Mn2OICl (I4mm, tetragonal) by DFT-r2SCAN → theoretical minimum direct band gap 2.12 eV
Tl5Se2Cl (I4/mcm, tetragonal) by DFT-HSE06 → theoretical minimum direct band gap 0.35 eV
La2ScTiO6 (P2_1/c, monoclinic) by DFT-r2SCAN → theoretical minimum direct band gap 0.52 eV
Cr2V3Se6 (R3, rhombohedral) by DFT-HSE06 → theoretical minimum direct band gap 1.44 eV
Mg5CdS6 (P-3m1, trigonal) by r²SCANh → theoretical minimum direct band gap 3.62 eV, density ρ 3.27 g/cm3, energy relative to competing phases 24 meV/atom
SrRe2N4 (Cmm2, orthorhombic) by DFT-HSE06 → theoretical minimum direct band gap 1.41 eV
CaHfS3 (Pnma) by DFT-HSE06 → theoretical minimum direct band gap 2.32 eV
TlBF4 (F-43m) by DFT-HSE06 → theoretical minimum direct band gap 7.58 eV, density ρ 2.24 g/cm3, energy relative to competing phases 54 meV/atom